binary-encounter-Bethe (BEB) theory on G0W0 levels//ωB97X-D3(BJ) run on gaseous Se(OH)(OMe), name: hydroxo(methoxo)selenium (remark: not checked against measurements) finished: E(σ_max) for electron-impact ionization = 78 eV
HSE06 ΔSCF on r2SCAN+rVV10 geometries run on Si(111), with one Cl on each top Si atom, C atom (in CH3; bonded to 3 H, and to Si of the surface) of reacted AlMe2(OiPr) (split into C4H10AlClO (with Cl from the slab, with no bond to the surface) and CH3 (on Si)), coverage 0.87 per nm² (remark: its lab check passed, but had no case like this; other products may be lower) finished: BE(C 1s) relative to E_vac of the surface prior to adsorption (single-line experimental calibration) = 288.99 eV
r2SCAN meta-GGA run on near-interface O_i at the GaN(0001)/Al2SiO5 interface, 1.3 Å into the GaN from interface 2, the N face, (000-1), of GaN against Al2SiO5, bonded to 4 Ga at charge +2, bonded to 3 Ga at charge -2, Fermi level at the VBM of GaN, against O2 molecules (remark: one site in one model; includes a wider rearrangement of the stack; the defect moves or rebonds away from this site; its depth differs with its charge; not checked against measurements) finished: formation energy of the defect with charge q = +2 = -1.15 eV
rev-vdW-DF2 run on clean AlN(10-10) surface, ordered monolayer of the thiol C6H5F9S (R-SH → RS* + H*, R = 1H,1H,2H,2H-perfluorohexyl, H* on a surface anion), areal density 2.16 nm⁻², 1-molecule supercell (remark: this kind of calculation missed its lab check; such tilts were far too large) finished: angle between the chain axis and the surface normal = 65 deg